crystal; symmetry; case; method; remark; ¹¹B quadrupolar coupling constant CQ [MHz]; Voronoi spin population of the atom [electrons]
h-boron nitride; P63/mmc, hexagonal; C substitutional on B complexed with a Mg substitutional on B, at the measured lattice, charge -1, spin 1/2, about C1 symmetry, nucleus: B with 3 N at 1.38 to 1.51 Å, 2.59 Å from the atom with the most spin; r2SCAN on HSE06 geometries; this charge is never the stable one; 3.38; 0.037